DFT results

post-perovskite ferric oxide, (021) face
functional: r²SCAN+U
E_surf: 1.17 J/m²
lab value: Fe2O3 (haematite, R-3c): mean surface energy = 1.357 J/m² (surface free energy in vacuo)

tetragonal CuIn3As2Se2 (P-4m2, no. 115), (001) face
functional: r²SCAN+rVV10
E_surf: 0.37 J/m²

orthorhombic Dy3GaS6 (Cmc21, no. 36), (131) face
functional: r²SCAN
E_surf: 0.70 J/m²

monoclinic InAl2P3 (Cc, no. 9), (021) face
functional: r²SCAN
E_surf: 1.11 J/m²